Computed values

Compound	System	Functional	Remark	Energy of molecular adsorption, with negative values meaning bound [eV]
a-HfO<sub>2</sub> with a surface OH coverage of 6.7 per nm²	tris(cyclopentadienyl)lanthanum adsorbed, 1.19 nm² periodic slab model	rev-vdW-DF2//r2SCAN+rVV10	not checked against measurements; one patch of a glass that a learned potential made	-1.31
Cl-terminated α-cristobalite SiO<sub>2</sub>(101) (4.9 Cl/nm²)	methoxo(methyl)bis(methylcyclopentadienyl)hafnium adsorbed, 1.63 nm² periodic slab model	ωB97M-V//r2SCAN+rVV10	not checked against measurements	-0.75
model of the native oxide film on cobalt, wurtzite CoO(0001) with bridging OH at a surface density of 5.7 nm⁻²	tricarbonyl(trimethylenemethane)ruthenium adsorbed on a full inhibitor layer of (dimethylamino)trimethylsilane (bound by SiMe3(NMe2) + H* → SiC3H9* + C2H7N; 2.8 per nm²), 1.40 nm² periodic slab model	r2SCAN+rVV10	not checked against measurements	-0.38
bare Cu(100) slab	Mo(CO)6 adsorbed, 1.01 nm² periodic slab model	optB88-vdW//r2SCAN+rVV10	not checked against measurements	-0.44
bare W(110)	dichlorobis(cyclopentadienyl)hafnium adsorbed on a full inhibitor layer of aniline (bound by aniline → C6H6N* + ½ H2; 2.7 per nm²), less one molecule per cell,, 1.48 nm² cell	rev-vdW-DF2//r2SCAN+rVV10	not checked against measurements	-1.23
bare TiN(100) surface	H2 adsorbed on a full inhibitor layer of 1,3-dimethylimidazol-2-ylidene (bound by IMe → C5H7N2* + ½ H2; 3.4 per nm²), 1.78 nm² periodic slab model	rev-vdW-DF2//r2SCAN+rVV10	r2SCAN+rVV10 missed its lab check on layers' densities and losses	-0.08
amorphous Si3N4 with 4.3 NH2 and 4.3 NH per nm²	HfCl4 adsorbed on a full inhibitor layer of phenol (bound by phenol → C6H5O* + H*; 1.7 per nm²), 1.16 nm² cell	rev-vdW-DF2//r2SCAN+rVV10	not checked against measurements; one patch of a glass that a learned potential made; the slab has a lower form	-1.70
bare Rh(111) slab	HfCl4 adsorbed on a full inhibitor layer of butanethiol (bound by BuSH → C4H9S* + ½ H2; 7.0 per nm²), 0.99 nm² periodic slab model	r2SCAN+rVV10	not checked against measurements; r2SCAN+rVV10's magnetism here may be an artefact	-0.31
amorphous MoO<sub>3</sub> slab with a surface OH density of 4.1 per nm², modeling the native oxide on molybdenum	HfCl4 adsorbed on a full inhibitor layer of pyridine (bound by pyridine → C5H4N* + H*; 2.0 per nm²), 1.46 nm² periodic slab model	HSE06-D3(BJ)//r2SCAN+rVV10	not checked against measurements; its electronic state is in doubt; one patch of a glass that a learned potential made	-2.21
amorphous WO3 with 4.1 OH per nm² (a model of tungsten's native oxide)	HfCl4 adsorbed on a full inhibitor layer of butylphosphonic acid (bound by BuPO3H2 + OH* → PC4H10O3* + H2O; 1.4 per nm²), less one molecule per cell,, 1.46 nm² cell	optB88-vdW//r2SCAN+rVV10	not checked against measurements; one patch of a glass that a learned potential made	-1.14
bare Ru(0001) slab	tris(acetylacetonato)iridium adsorbed on a full inhibitor layer of (dimethylamino)trimethylsilane (bound by SiMe3(NMe2) → SiC5H14N* + ½ H2; 1.9 per nm²), 1.57 nm² periodic slab model	rev-vdW-DF2//r2SCAN+rVV10	not checked against measurements	-0.64
2×1-reconstructed Ge(100) with both atoms of each dimer terminated by one H apiece	Mo(CO)6 adsorbed, 1.28 nm² periodic slab model	r2SCAN+rVV10	not checked against measurements	-0.45
hydroxylated (0001) surface of hexagonal La<sub>2</sub>O<sub>3</sub> with 10.0 OH groups per nm²	tricarbonyl(trimethylenemethane)ruthenium adsorbed, 1.20 nm² periodic slab model	rev-vdW-DF2//r2SCAN+rVV10	not checked against measurements; includes a rearrangement of the surface; the slab has a lower form; the surface has many forms, and lower ones may exist	-0.59
bare Ir(111) slab	MoO2Cl2 adsorbed on a full inhibitor layer of aniline (bound by aniline → aniline*; 1.3 per nm²), less one molecule per cell,, 1.59 nm² periodic slab model	r2SCAN+rVV10	not checked against measurements; a better pose may have been missed	-2.65
bare Mo(110)	MoF6 adsorbed on a full inhibitor layer of bis(dimethylamino)dimethylsilane (bound by SiMe2(NMe2)2 → SiC6H17N2* + ½ H2; 2.0 per nm²), less one molecule per cell,, 1.54 nm² cell	optB88-vdW//r2SCAN+rVV10	not checked against measurements	-4.53
Si(100)-(2×1), with one H on each dimer atom, carrying the product of MoOCl4 → MoOCl3* + Cl* (opening one of the surface's Si-Si bonds)	H2 adsorbed, 1.18 nm² periodic slab model	HSE06-D3(BJ)//r2SCAN+rVV10	not checked against measurements; the precursor's own reaction is doubtful	-0.08